orthorhombic InLaO3 was studied in r2SCAN+D4, where its orientationally averaged electronic relative permittivity εr,∞ equals 4.479 and its directionally averaged long-wavelength refractive index equals 2.116.
BiLaO4 (C2/c) was studied in DFT (PBEsol) (remark: doubtful), where its orientationally averaged electronic relative permittivity εr,∞ equals 5.796, its κl,avg (300 K) equals 4.858 W m⁻¹ K⁻¹, its average lattice thermal conductivity of the isotopically pure crystal at 300 K equals 4.859 W m⁻¹ K⁻¹ and its directionally averaged long-wavelength refractive index equals 2.407.
Within DFT (PBEsol), Al4P2AsSb (I-4) (remark: doubtful) is found to have an orientationally averaged electronic relative permittivity εr,∞ of 9.787 and a directionally averaged long-wavelength refractive index of 3.128.
Zn2CdMgSe4 (P3m1) was studied in DFT (PBEsol) (remark: doubtful), where its orientationally averaged electronic relative permittivity εr,∞ equals 6.742, its κl,avg (300 K) equals 5.815 W m⁻¹ K⁻¹, its basal-plane (⊥ c) lattice thermal conductivity at T = 300 K equals 6.562 W m⁻¹ K⁻¹, its κL along the c axis at 300 K equals 4.320 W m⁻¹ K⁻¹, its average lattice thermal conductivity of the isotopically pure crystal at 300 K equals 6.000 W m⁻¹ K⁻¹ and its directionally averaged long-wavelength refractive index equals 2.596.
Within AK13, Sn2CdMgO6 (Pm) is found to have an orientationally averaged electronic relative permittivity εr,∞ of 3.258 and a directionally averaged long-wavelength refractive index of 1.805.
RbK5OTe2 (I4mm) was studied in DFT (PBEsol), where its orientationally averaged electronic relative permittivity εr,∞ equals 4.330 and its directionally averaged long-wavelength refractive index equals 2.081.
CsNa2H2F (Immm) was studied in DFT (r2SCAN), where its orientationally averaged electronic relative permittivity εr,∞ equals 2.610 and its directionally averaged long-wavelength refractive index equals 1.616.
TiAuAgLi2S4 (I222) was studied in r2SCAN+D3(BJ), where its orientationally averaged electronic relative permittivity εr,∞ equals 5.917 and its directionally averaged long-wavelength refractive index equals 2.433.
PdSrH4 (Immm) was studied in DFT (PBEsol), where its orientationally averaged electronic relative permittivity εr,∞ equals 5.864 and its directionally averaged long-wavelength refractive index equals 2.421.
Within DFT (PBEsol), Au2RbPSe4 (I222) (remark: doubtful) is found to have an orientationally averaged electronic relative permittivity εr,∞ of 7.302 and a directionally averaged long-wavelength refractive index of 2.702.
Within DFT (PBEsol), ZnHgMg2Te4 (Pmm2) (+1.6% (100) biaxial strain, out-of-plane dimension fixed) (remark: doubtful) is found to have an orientationally averaged electronic relative permittivity εr,∞ of 8.283 and a directionally averaged long-wavelength refractive index of 2.878.
Within DFT (PBEsol), Ca3SnF2 (Cmcm) (-0.8% biaxial strain in the (001) plane) (remark: doubtful) is found to have an orientationally averaged electronic relative permittivity εr,∞ of 10.81 and a directionally averaged long-wavelength refractive index of 3.288.
Be2Cs2Br5Cl (Cm) was studied in DFT (PBEsol), where its orientationally averaged electronic relative permittivity εr,∞ equals 2.920 and its directionally averaged long-wavelength refractive index equals 1.709.
ZrHfPb2O6 (P1) was studied in DFT (r2SCAN) (remark: doubtful: the cells may differ in a second way, such as a distortion that only some of them made, so their differences needn't come from the stated change), where its orientationally averaged electronic relative permittivity εr,∞ equals 5.452.
K2CaMgAs2 (P-4m2) was studied in DFT (PBEsol) (remark: doubtful), where its orientationally averaged electronic relative permittivity εr,∞ equals 6.527, its κl,avg (300 K) equals 1.707 W m⁻¹ K⁻¹, its basal-plane (⊥ c) lattice thermal conductivity at T = 300 K equals 1.984 W m⁻¹ K⁻¹, its κL along the c axis at 300 K equals 1.155 W m⁻¹ K⁻¹, its average lattice thermal conductivity of the isotopically pure crystal at 300 K equals 1.720 W m⁻¹ K⁻¹ and its directionally averaged long-wavelength refractive index equals 2.555.
AgRbCs4O2Te (P4/mmm) was studied in r2SCAN+D4, where its orientationally averaged electronic relative permittivity εr,∞ equals 3.419 and its directionally averaged long-wavelength refractive index equals 1.849.